Computed values

V3CrAl2C2 in P3m1 by DFT (PBEsol) => bulk modulus K 188 GPa